First-principles data

| Formula | Symmetry | Case | Theory | Remark | Result |
|---|---|---|---|---|---|
| Ni2Al3 | P-3m1 | Cl substituting for Ni in an off-center position | r2SCAN | not checked against measurements | formation energy relative to the most stable Cl site in the extreme Ni-rich limit, where a native defect has zero formation energy 0.00 eV; formation energy relative to the most stable Cl site in the extreme Al-rich limit, where a native defect has zero formation energy 0.00 eV; E_f − E_f,min for Cl sites at mid-range chemical potentials 0.00 eV |
| Pt2Al3 | P-3m1 | Cl substituting for Pt in an off-center position | PBEsol | not checked against measurements | formation energy relative to the most stable Cl site in the extreme Pt-rich limit, where a native defect has zero formation energy 0.27 eV; formation energy relative to the most stable Cl site in the extreme Al-rich limit, where a native defect has zero formation energy 0.00 eV; E_f − E_f,min for Cl sites at mid-range chemical potentials 0.00 eV |
| Au | Fm-3m | Cl on Au's site | PBEsol | not checked against measurements | formation energy above that of the most favorable Cl site 0.00 eV |